{"compound": "Mg3TeO6", "space_group": "R-3, No. 148", "method": "hybrid DFT (HSE06)", "net moment [μB per atom]": 0.00}